| Crystal | Symmetry | Case | Theory | Remark | Magnetic moment [μB per atom] | experimental value |
|---|---|---|---|---|---|---|
| MnFe₂Pd₄Ni₅ | Pmm2 | -1% equibiaxial strain in (001) | GGA-PBEsol | - | 1.19 | - |
| CuMnO₂ | P-1 | biaxially strained by +2.4% in the (100) plane, cell otherwise fixed | vdW-DF-cx | - | 0.00 | - |
| Rb₂LiMoF₆ | Fm-3m | - | GGA-PBEsol | - | 0.30 | - |
| CdMn₂SiO₅ | P4/nmm | - | PBE+U | - | 0.00 | - |
| VMoCl₆ | P-31m | - | RPBE | - | 0.48 | - |
| GdB₃C₃ | R3m | - | GGA-PBEsol | - | 1.00 | - |
| CdMnTe₂ | P-3m1 | - | DFT-LDA | - | 1.07 | - |
| ordered Cd₁.₅Mg₀.₅CuO₃ | P31m | - | DFT-LDA | - | 0.15 | - |
| FePtPd₂ | Fm-3m | under 2 GPa pressure | WC | - | 0.96 | - |
| GdN | Fm-3m | +1% biaxial strain in the (110) plane | PBEsol+D3 | - | 3.50 | unstrained GdN (Fm-3m): saturation moment per atom = 3.3 μB (0 K) |
| CrTaN₂ | P4/mmm | at the lattice parameters of TiTaN₂ | AM05 | - | 0.60 | - |
| PtPdCo₄ | R-3m | - | GGA-PBE | doubtful | 1.39 | - |
| CoFe | Amm2 | - | optB88-vdW | - | 2.13 | CoFe (Pm-3m): saturation moment per atom = 2.5 μB (0 K) |
| KCoZrF₇ | Cmcm | - | PBE+U | - | 0.30 | - |
| VPtS₄ | P2/m | at the lattice parameters of VPtSe₄ | GGA-PBE | - | 0.19 | - |
| V2S3Se | - | sheet | r²SCAN | - | 0.33 | - |